DFT results

With HSE06 on r2SCAN geometries, we obtain for an In atom (bonded to 6 O at 2.16 to 2.29 Å) in amorphous In-Ga-Zn oxide (In:Ga:Zn = 3:2:1) (defect-free, quenched sample 3) (remark: such values missed their lab check, which had only other elements; a learned potential made the glass) a ¹¹⁵In quadrupolar coupling constant C_Q of -173 MHz.
Calculations on the Ca$_\text{Ga}$-Fe$_\text{Ga}$ associate in GaN (charge -1, spin 5/2, about Cs symmetry, nucleus: Fe with 4 N at 1.89 to 2.00 Å, part of the defect and with the most spin) with PBEsol on HSE06 geometries (remark: transition-metal guests' couplings missed their lab check; the orbital term is left out, and may be large) yield an A$_{iso}$(⁵⁷Fe) of -11.2 MHz and a ⁵⁷Fe dipolar hyperfine parameter A$_{dip}$ (A∥ = A$_{iso}$ + 2A_dip) of -0.34 MHz.
With ωB97M-V/C-PCM//B3LYP-D4 with no outer waters, we obtain for the displacement of 2 H$_2$O from aqueous [Fe(C$_2$O$_4$)(H$_2$O)$_4$] by C$_2$O$_4$²⁻ to form [Fe(C$_2$O$_4$)$_2$(H$_2$O)$_2$]²⁻ (ligand, in any protonation state: oxalate) (remark: the same calculation in ωB97M-V/SMD missed its lab check) a base-10 logarithm of the binding constant K at 25 °C of 14.4.
Calculations on an O atom (bonded to 4 Zn; 3.19 Å from the defect) at interstitial H (charge +1; as a hydroxyl; nearest metals Zn at 2.3 Å, Zn at 2.4 Å, Zn at 2.8 Å, Zn at 2.8 Å and Zn at 2.8 Å) in amorphous In-Zn mixed oxide with a molar In-to-Zn ratio of 1:5 with HSE06 on r2SCAN geometries (remark: such values missed their lab check; a learned potential made the glass) yield a NQCC C_Q for ¹⁷O of 2.25 MHz.
With rev-vdW-DF2, we obtain for an ordered monolayer of the amine C12H27N (R-NH2 → RNH2*, R = dodecyl) on uncoated RuO$_2$(110) substrate (coverage 3.4 molecules nm⁻², 2 per surface cell) (remark: this kind of calculation missed its lab check; r2SCAN+rVV10's magnetism here may be an artefact; such changes were mostly too negative; without spin, though the layer may be magnetic) a work function shift ΔΦ on coating of -1.91 eV.
Calculations on the reaction Al(N(CH3)2)3* → Al(N(CH3)2)2* + N(CH3)2* on Al/Sc-terminated Al3Sc(111) precovered with 2.0 (MeCp) per nm² (in-plane cell area 2.03 nm²) with harmonic transition-state theory on optB88-vdW//rev-vdW-DF2 (remark: the same calculation in rev-vdW-DF2 missed its lab check on clean surfaces' barriers; the surface itself rearranges; may be too fast, as any rise to the separated fragments isn't counted) yield a log10 k$_{fwd}$ (s⁻¹) at 200 °C of 7.3, a log10 k$_{fwd}$ (s⁻¹) at 300 °C of 8.2, a log10 k$_{fwd}$ (s⁻¹) at 400 °C of 8.9 and a decadic logarithm of the reactive sticking coefficient at 300 °C in the absence of blocking by the layer of 0.0.
Calculations on the short-circuited MoN/wz-Zn$_{0.67}$Mg$_{0.33}$O/MoN heterostructure (N-terminated electrodes, all layers (0001)-oriented) (thickness 8 cation layers, zigzag-chain ordering of the minority cation, MoN in the NiAs structure strained to the film's in-plane lattice, single domain, abrupt interfaces) with PBEsol on r2SCAN+rVV10 geometries (remark: the same calculation in HSE06 missed its lab check; an electrode reconstructed; carriers spilled into the film in r2SCAN+rVV10, so barriers and fields reflect a pinned band edge, not the interface) yield a conduction-band offset from the electrode Fermi level (P away from the interface) of 1.73 eV, a Φ$_n$ (P pointing toward the interface) of 1.20 eV, a Schottky barrier for holes Φ$_{Bp}$ (P away from the contact) of -0.09 eV and a hole Schottky barrier height with polarization pointing toward the interface of 0.43 eV.
Calculations on the Mg$_\text{Ga}$-S$_\text{O}$ associate in monoclinic Ga$_2$O$_3$ (ground-state structure at each charge state q) with HSE06 (remark: the pair may not be bound; not checked against measurements) yield a (+1/-1) charge transition level above the VBM at -1.5% hydrostatic volume change of 2.068 eV, a (+1/-1) charge transition level above the VBM at +1.5% hydrostatic volume change of 2.045 eV, a CTL (+1/-1) referenced to the valence band edge, -2% in-plane biaxial strain on (001) of 2.060 eV, a CTL (+1/-1) referenced to the valence band edge, +2% in-plane biaxial strain on (001) of 1.948 eV, a (+1/-1) charge transition level above the VBM at -1% strain under uniaxial stress along [100] of 2.067 eV and a (+1/-1) charge transition level above the VBM at +1% strain under uniaxial stress along [100] of 2.039 eV.
With ωB97X-D3(BJ), we obtain for MoI$_4$ + (CH$_3$)$_3$CNH$_2$ → Mo((CH$_3$)$_3$CNH)I3 + HI (protonolysis, gas phase) a R_Mo–I (reacting bond in reactant 1) of 2.53 Å, a MBO(Mo–I) for the reacting bond in the first reactant of 1.28, a Mo partial charge in the first reactant (Hirshfeld scheme) of 0.34 e, a length of the reacting H–N bond in the second reactant of 1.02 Å and a Mayer bond order of the second reactant's reacting hydrogen–nitrogen bond of 0.99.
Calculations on AlH(CH$_3$)$_2$* → AlH(CH$_3$)* + CH$_3$* on Al-terminated RuAl(100) with 1.9 PF$_3$ nm⁻² preadsorbed (in-plane cell area 1.07 nm²) with RPBE//rev-vdW-DF2 yield a reverse barrier height, E$_b$,rev, from products at infinite separation on the surface of 0.49 eV, an apparent activation energy relative to the gas-phase reactant of -0.51 eV and a ΔE$_a$,app (covered − clean), with gas-phase reference states of 0.09 eV.
Calculations on ZnO:P (P6₃mc) with [P] = 5.9×10²⁰ cm⁻³ (1.39% of Zn sites) (periodic impurity array (q = 0), undoped r2SCAN latt. params., site sym. 3m, w/o SOC) with TASK on r2SCAN geometries (remark: not checked against measurements) yield a calculated host bandgap before doping of 2.066 eV.
Calculations on H$_2$ adsorbed on the Ru/Si-terminated (110) facet of RuSi with CsCl-type structure at an P precoverage of 6.2 per nm² (in-plane cell area 0.97 nm²) with rev-vdW-DF2 yield a net Bader charge of the adsorbate of -0.01 e, a ΔWF on adsorption of 0.00 eV and a largest harmonic frequency of the adsorbed species of 4239 cm^-1.
With PBE0-D3(BJ)/SMD//B3LYP-D4 with no outer waters, we obtain for the aqueous conversion of [Ni(NH2OH)(OH)(H2O)4]⁺ (octahedral, triplet, ligand bound by 1 amine N, protonated at O on N) to [Ni(NH2O)(H2O)4]⁺ (octahedral, triplet, ligand bound by 1 O on N and 1 amine N) (balanced by liquid water; ligand, in any protonation state: hydroxylamine) (remark: not checked against measurements) a Gibbs energy change under standard-state conditions at 25 °C of 29.2 kJ/mol.
Calculations on the reaction H2O2* → OOH* + H* on Rh(111) precovered with 1.3 hfac per nm² (1.57 nm² cell, hfac: hexafluoroacetylacetonate) with RPBE//rev-vdW-DF2 (remark: any barrier to entering the layer is left out; only an estimate, as no saddle converged; a reactant or product has no intact minimum) yield an apparent activation energy relative to the gas-phase reactant of 0.76 eV.
With r²SCAN, we obtain for a Ga atom (bonded to 4 O; 3.77 Å from the defect) at an O vacancy (charge 0; the missing O was bonded to 2 Ga and 1 Zn; nearest metals Ga at 1.5 Å, Ga at 1.6 Å, Zn at 1.9 Å, Ga at 3.5 Å and Zn at 3.5 Å) in non-crystalline In–Ga–Zn oxide with [In]:[Ga]:[Zn] = 1:3:2 (remark: not checked against measurements; a learned potential made the glass; with the core hole its sign may differ) an initial-state chemical shift of the Ga 1s binding energy from its mean in the defect-free film of -0.01 eV and an initial-state gallium 1s core-electron binding energy minus that of the same atom without the defect of -0.09 eV.
Calculations on the Mg$_\text{Ga}$-H$_\text{i}$ associate in GaAs (charge 0, Cs symmetry, atom: the defect's H, with 1 As and 1 Mg as neighbours) with r²SCAN (remark: the cell may be too small) yield a single-atom spring constant k$_{max}$ along the stiffest direction with all other atoms clamped of 18.7 eV/Å², a middle eigenvalue of the on-site force-constant matrix with all other atoms held fixed of 1.30 eV/Å², an on-site force constant along the softest direction (all other atoms fixed) of 0.45 eV/Å² and a harmonic ZPE(H) − ZPE(D) of 57 meV.